crystal & case & method & remark & result \\
\hline
a 5-atom Ag cluster on W(110), with half a layer of O in threefold hollows (2×1) & lowest flat-lying form & r²SCAN+rVV10 & the flat form isn't level & shortest Ag-Ag distance within the cluster 2.75 Å; shortest distance to a surface O atom 2.48 Å; net Bader charge on the cluster -0.06 e; net Hirshfeld spin moment on the cluster 0.0 μB; adhesion energy against the free cluster frozen in this shape (positive if bound) 7.05 eV \\
a 6-atom Ag cluster on monolayer 1T-SnS2 & lowest heaped or upright form & r²SCAN+rVV10 & - & shortest Ag-Ag distance within the cluster 2.68 Å; shortest distance to a surface S atom 2.49 Å; net Bader charge on the cluster 1.09 e; net Hirshfeld spin moment on the cluster 0.0 μB; adhesion energy against the free cluster frozen in this shape (positive if bound) 4.33 eV \\